formula	symmetry	case	theory	remark	result
alpha-quartz SiO2	P3221	F on O's site next to interstitial H, charge +1, spin 1/2, about C1 symmetry, nucleus: O with 2 Si at 1.59 to 1.64 Å, 2.34 Å from the atom with the most spin	r²SCAN on HSE06 geometries	this charge is never the stable one; in a test radical the isotropic part was over 25% off the all-electron value	isotropic ¹⁷O hyperfine constant A_iso -13.2 MHz; axial component of the ¹⁷O hyperfine tensor, (A∥ − A_iso)/2 -10.9 MHz
Al3Ni	Pnma	at stoichiometry	PBEsol + transition-state theory with r²SCAN vibrations	the same calculation in r2SCAN missed its lab check on diffusion in compounds; leaves out a mechanism that could be faster; a lower path may exist	diffusion activation energy Q in the b direction at 300 °C for net transport of entire formula units (not tracer diffusion) 2.12 eV; log10 D_b of whole formula units (D_b in cm²/s, net transport along b, not tracer) at 100 °C -29.8; log10 D_b of whole formula units (D_b in cm²/s, net transport along b, not tracer) at 300 °C -19.8; log10 D_b of whole formula units (D_b in cm²/s, net transport along b, not tracer) at 400 °C -17.0
amorphous oxide of In and Ga in the atomic ratio 1:1	-	Ga atom (bonded to 4 O; to 5 O without the defect; 2.27 Å from the defect) at an O vacancy holding two H (charge +2; as one H on metal and a hydroxyl; the missing O was bonded to 1 In and 2 Ga; nearest metals In at 2.0 Å, Ga at 2.2 Å, Ga at 2.2 Å, Ga at 3.2 Å and In at 3.3 Å)	DFT (r2SCAN)	not checked against measurements; a learned potential made the glass; the structure isn't a minimum in HSE06; without the cell's charged background, about 0.2 eV higher per unit of positive charge; with the core hole its sign may differ	Ga 1s binding energy shift without final-state effects, relative to the Ga average in the defect-free film 0.29 eV; defect-induced initial-state shift in the Ga 1s binding energy of the same atom 0.56 eV
2L α-In2Se3 (AcBbA/BcCaB, tetrahedral sides inward)	-	in-plane lattice strained +4% along both axes, site letters run upward, cations lowercase and anions uppercase	r²SCAN+rVV10	not checked against measurements	valence band edge position E_V relative to E_vac above the slab (at 0.41 of the path from Γ to M) -6.852 eV; wavefunction weight on layer 1 from the bottom at the valence band edge E_v 98 %; wavefunction weight on layer 2 from the bottom at the valence band edge E_v 2 %; Γ-point CB edge position vs. top vacuum level -6.100 eV; layer 1 character of the conduction-band minimum (bottom layer = 1) 45 %; layer 2 character of the conduction-band minimum (bottom layer = 1) 55 %
Ge_Al at the 180° (10-10) domain wall in wurtzite AlN	-	IDB* zigzag wall, q = +1, 185 Å² of wall per defect, wall kept planar as it moves	LDA on r²SCAN+rVV10 geometries	not checked against measurements; uncorrected for its images' field, which can attract the wall	E_b (wall step through the defect, easier direction) 5.800 eV; activation energy for the domain wall to step through the defect (harder direction) 5.932 eV; overall energy barrier for the domain wall to pass the defect, easier direction 5.915 eV; overall energy barrier for the domain wall to pass the defect, harder direction 5.932 eV
IrBr + Cl⁻ channel of DEA to gaseous IrClBr	-	-	ωB97M-V//ωB97X-D3(BJ)	not checked against measurements	E_th (thermochemical, 0 K) 0.29 eV
clean Ru(0001)	-	reaction [CH3S]* + HfCp(NMe2)3 → NMe2* + [CH3S]Hf(C5H5)(NMe2)2 (HfCp(NMe2)3 = (cyclopentadienyl)tris(dimethylamido)hafnium) at a full inhibitor layer of methanethiol (bound by MeSH → CH3S* + ½ H2; 6.3 per nm²), A = 1.57 nm², P = 10 Pa	transition-state theory on optB88-vdW//r²SCAN+rVV10	not checked against measurements; from a constrained structure, not a true saddle; with estimated vibrations	base-10 logarithm of the unimolecular rate constant from the adsorbed state in s⁻¹ at 250 °C -22.8
amorphous InGaZnO4 cooled from the melt at 270 K/ps	-	O atom (bonded to 2 In and 2 Zn; 3.63 Å from the defect) at an O vacancy (charge +2; the missing O was bonded to 1 In and 3 Zn; nearest metals Zn at 1.9 Å, Zn at 2.1 Å, In at 2.6 Å, Zn at 2.9 Å and Ga at 3.3 Å)	DFT (r2SCAN)	such values missed their lab check; a learned potential made the glass; includes a lasting rearrangement of the glass	¹⁷O quadrupole coupling C_Q (eQV_zz/h) 4.77 MHz; asymmetry parameter η of the electric field gradient tensor 0.77
amorphous In-Ga-Zn-O (In:Ga:Zn = 1:3:2)	-	pristine, quenched model 4	r²SCAN ΔSCF	such values missed their lab check; a learned potential made the glass	change in the average core-level separation E_b(O 1s) − E_b(In 3d) compared with the In2O3 crystal 0.42 eV; Δ[E_B(O 1s) − E_B(Ga 2p)] (mean binding energies, relative to crystalline β-Ga2O3) -0.10 eV; change in the average core-level separation E_b(O 1s) − E_b(Zn 2p) compared with the ZnO crystal -0.14 eV
wurtzite Al0.67Sc0.33N in which Be replaces 18.8% of the cations and 6.25% of the N sites are left vacant for charge compensation	-	fully relaxed, single Al23Sc16Be9N45 SQS	DFT (PBEsol)	not checked against measurements	unit-cell parameter a 3.309 Å; c 4.719 Å
clean Cu(111)	-	reaction HfCp(NMe2)3 → C11H22HfN3* + H* (by C-H scission; HfCp(NMe2)3 = (cyclopentadienyl)tris(dimethylamido)hafnium) at a full inhibitor layer of 1,3-dimethylimidazol-2-ylidene (bound by IMe → C5H7N2* + ½ H2; 3.4 per nm²), less one molecule per cell,, 1.48 nm² supercell	rev-vdW-DF2//r²SCAN+rVV10	not checked against measurements; a higher saddle may lie on the way; an unconfirmed saddle; the inhibitors move aside, over an unknown barrier	transition-state level, with the zero of energy at the separated reactants 1.02 eV; activation barrier from the adsorbed state 1.78 eV; increase in TS energy caused by the inhibitor, relative to the uninhibited surface, each at its best site 1.36 eV
gaseous WI5	-	name: tungsten pentaiodide	PBE0-D3(BJ)//ωB97X-D3(BJ)	not checked against measurements	ionization energy without geometry relaxation 7.70 eV; EA (adiabatic) 3.61 eV
InP	F-43m	As_P at the ISF on the (111) plane, charge state 0	r²SCAN (VASP)	not checked against measurements; no larger than its uncertainty	change in the fault energy per 1% of sites (of the P sites, estimated for a dilute random solution) 0.1 mJ/m²
gaseous TaO(NH2)3⁻	-	doublet, anion of: triamidooxotantalum	ωB97X-D3(BJ)	the ion is at best metastable	lowest Hirshfeld spin population of any NH2 ligand 0.02; maximum Hirshfeld spin population on a single amido ligand 0.08
reaction of the OH⁻ anion with Ge(OH)3–OGeH3 (model compound for GeO2) that cleaves the Ge–O linkage in water	-	with 3 extra explicit water molecules and 1 M etchant, via an associative route	ωB97M-V/SMD//B3LYP-D4	this method missed its lab check; the change with temperature is unreliable	Gibbs free energy barrier at 80 °C (largest rise from the reactants or any preceding minimum) 41.0 kJ mol⁻¹; log10(k_Eyring/s⁻¹) per bond at 80 °C with 1 mol/L etchant 6.8
pre-reaction complex for the gas-phase abstraction reaction TaF5 + CH3 → TaF4 + CH3F	-	calculated as a doublet	ωB97X-D3(BJ)	-	entropy relative to the separated reactants at 298 K and 1 bar -121.0 J/(mol K); Ta–C distance for the extra bond between the two reactants 2.74 Å; MBO of the extra Ta–C bond between the two reactants 0.33; Hirshfeld charge of the first reactant fragment -0.17 e; α minus β electron population on the first reactant's atoms 0.18
Ir(CH2CHCH)(CO)3* → Ir(CO)3* + CH2CHCH* on Al/Ir-terminated IrAl(110)	-	-	r²SCAN+rVV10//rev-vdW-DF2	the same calculation in rev-vdW-DF2 missed its lab check	E_TS − E_IS, with the adsorbed reactant as initial state 0.35 eV
a-SiO2 (1 OH per 6 Si, Si36O75H6 supercell)	-	one CO molecule, lowest-energy site in one cell, centered 3.06 Å from the nearest atom of the pristine glass, shortest contact C–H 2.16 Å	PBE0-D3(BJ) on r²SCAN+rVV10 geometries	not checked against measurements; the glass is a bond-switching model	E(host + dissolved gas) − E(host) − E(free gas) -0.31 eV
reaction between surface-bound TaNI3 and one hydrogen adatom to give TaNI2 and HI, both adsorbed, on the N-terminated (10-11) face of epsilon-phase TaN	-	-	r²SCAN+rVV10//rev-vdW-DF2	the same calculation in rev-vdW-DF2 missed its lab check; the barrier may be too low, as DFT didn't follow the whole path; the saddle is mainly another motion than the bond's breaking	activation energy relative to the separately adsorbed reactants 2.75 eV
sapphire (Al2O3)	-	Au_i defect, net spin moment: 0 μB for charge +1, 1 μB for charge 0, metastable defect configuration for charge +1	hybrid DFT (HSE06)	one charge is never the lowest (negative U); such energies were too low in their lab check	E_em^vert (e⁻ capture, initial q = +1) 1.11 eV; optical ionization energy (vertical) for electron detrapping from charge 0 3.87 eV; vertical transition energy for radiative hole capture, initial charge state 0 4.24 eV; vertical photoionisation energy for hole release from charge state +1 7.00 eV
bond scission of adsorbed BH2 that gives BH* and H* on iridium (111)	-	-	optB88-vdW//rev-vdW-DF2	the same calculation in rev-vdW-DF2 missed its lab check	E_TS − E_IS, with the adsorbed reactant as initial state 0.00 eV
C on Si's site with added H near the interface of HfO2/SiO2 on Si0.75Ge0.25(001) strained to Si	-	3.1 Å into the Si0.75Ge0.25 from interface 1, its upper (001) face against SiO2	DFT (r2SCAN)	one site in one model; the same calculation in HSE06 missed its lab check	E(0/-1) − E_V, with E_V of Si0.75Ge0.25 0.46 eV
non-polar orthorhombic (Pbcn) HfO2 with Zr on 25% of the cation sites, with the dopants filling adjacent cation planes in turn, normal to the polar phase's b axis	-	fully relaxed Hf24Zr8O64 supercell	HSE06 on r²SCAN+rVV10 geometries	not checked against measurements	ΔE_HOMO relative to the polar Pca2_1 phase, aligned at the anions -0.42 eV; ΔE_CBM vs polar Pca21 phase (anion alignment) 0.16 eV
otherwise clean Si(001)-(2×1) surface	-	reaction SiHCl* → SiCl* + H* (decomposition of an adsorbed fragment; the group's H moves to a surface Si atom that is bonded to its site) bridging neighbouring atoms of two dimers in one row (Si and Si), 2.36 nm² surface cell	HSE06-D3(BJ)//r²SCAN+rVV10	not checked against measurements; a state with two lone dangling bonds may have a lower, spin-polarized form; its electronic state is in doubt	reaction energy ΔE -0.02 eV
amorphous In-Ga-Zn-O (In:Ga:Zn = 2:1:1)	-	O atom (bonded to 3 In; 3.95 Å from the defect) at an O vacancy holding one H (charge +1; as H on metal; the missing O was bonded to 4 In; nearest metals In at 2.0 Å, In at 2.3 Å, In at 2.5 Å, In at 2.7 Å and In at 3.6 Å)	DFT (r2SCAN)	not checked against measurements; a learned potential made the glass; without the cell's charged background, about 0.2 eV higher per unit of positive charge; with the core hole its sign may differ	O 1s binding energy shift without final-state effects, relative to the O average in the defect-free film -0.12 eV; defect-induced initial-state shift in the O 1s binding energy of the same atom 0.23 eV
amorphous In-Zn oxide (In:Zn = 1:3)	-	Zn atom (bonded to 4 O; 2.62 Å from the defect) at interstitial H (charge -1; as H on metal; nearest metals In at 2.0 Å, In at 2.1 Å, Zn at 2.4 Å, Zn at 2.6 Å and Zn at 2.7 Å)	DFT (r2SCAN)	not checked against measurements; a learned potential made the glass; usually not the lowest form at this charge; without the cell's charged background, about 0.2 eV higher per unit of positive charge; with the core hole its sign may differ	Zn 1s binding energy shift without final-state effects, relative to the Zn average in the defect-free film 0.01 eV; defect-induced initial-state shift in the Zn 1s binding energy of the same atom -0.08 eV
O vacancy near the interface in HfO2/SiO2/Si(001)	-	0.7 Å into the amorphous SiO2 from interface 1, the upper (001) face of Si against SiO2, total charge 0, reaction: Si-Si + HF → Si-F + H-Si	DFT (r2SCAN)	one path at one site in one model; an end point may not be fully relaxed; the reactants have a lower arrangement; not checked against measurements	activation energy of the forward reaction 1.08 eV; ΔE_rxn -1.72 eV
Ni(dmap)2 adsorbed on Al/Ni-terminated NiAl(110) precovered with 12.2 Al per nm²	-	1.64 nm² cell, dmap: 1-dimethylamino-2-propoxide	r²SCAN+rVV10//rev-vdW-DF2	the same calculation in rev-vdW-DF2 missed its lab check on clean surfaces	energy of adsorption (negative = exothermic) -1.88 eV; adsorption energy relative to that on the clean surface (positive = destabilized) 0.61 eV
monoclinic HfO2(001)/amorphous SiO2 stack	-	Si atom (bonded to 4 O at 1.58 to 1.81 Å; 2.2 Å from the defect's centre; 4.0 Å into the amorphous SiO2 from the interface) at an O vacancy (charge +2; 3.5 Å into the amorphous SiO2 from the interface) in a stack	HSE06 ΔSCF	atoms' shifts narrowly missed their lab check; one small model of the interface; includes a wider rearrangement of the stack; atoms move off their sites; the frozen core made Si's shifts 12% too large in test molecules; not converged with the cell's size	ΔE_B(Si 2p) relative to the same atom in the defect-free system 2.06 eV
Al	Fm-3m	molybdenum on an aluminum site at a coherent twin boundary (CTB) on (111), referenced to the corresponding site in the bulk crystal	RPBE on rescaled r²SCAN geometries (VASP)	not checked against measurements; the reference site may not be converged	site energy at 0.0 Å from the fault center (hexagonal stacking) -0.039 eV; E_site at d = 2.3 Å from the fault center (cubic layer) 0.225 eV
HfZrO4	Pc	Co_Hf defect, alloy with ordered site occupancies, energetically preferred defect structure taken separately for each charge	hybrid DFT (HSE06)	the supercell may bias an open shell's anisotropy; not checked against measurements	shift of the defect formation energy on -1.5% hydrostatic volume change, q = -1, Fermi level pinned at the valence band maximum -20 meV; shift of the defect formation energy on +1.5% hydrostatic volume change, q = -1, Fermi level pinned at the valence band maximum 14 meV; strain-induced shift in formation energy under -2% in-plane biaxial strain on (001), q = -1, E_F = E_VBM -117 meV; strain-induced shift in formation energy under +2% in-plane biaxial strain on (001), q = -1, E_F = E_VBM 24 meV; change in defect formation energy at -1% strain under uniaxial stress along [100], charge state -1, Fermi level at the VBM -9 meV; change in defect formation energy at +1% strain under uniaxial stress along [100], charge state -1, Fermi level at the VBM -2 meV
reaction [Pd(NH3)(H2O)3]²⁺ + NH3 ⇌ [Pd(NH3)2(H2O)2]²⁺ + H2O in aqueous solution	-	-	PBE0-D3(BJ)/SMD//B3LYP-D4 with 12 explicit outer waters	the same calculation in ωB97M-V/SMD missed its lab check; the method's mean absolute error on like measurements is 2.2 log units	log10 of the stability constant at 25 °C 9.6